Simulation summary

## BaBi4O6Cl2 [No. 139], S-for-Cl substitution, 1 in 4
HSE06+D3(BJ) results
remark: doubtful: it includes the strain energy of another functional's geometry
substitutional energy: 2.21 eV

## ZnSiO3 [Ibam], Sn substituting for Zn, 1 in 8
PET-OMat-S (machine-learned potential) results
substitutional energy: 1.48 eV

## Ti2C [No. 141], Zn-for-Ti substitution, 1 in 16
GGA-PBEsol results
substitutional energy: 2.47 eV

## Ag2AlAsS4 [No. 1], Zn-for-As substitution, 1 in 4
SOGGA results
substitutional energy: -1.18 eV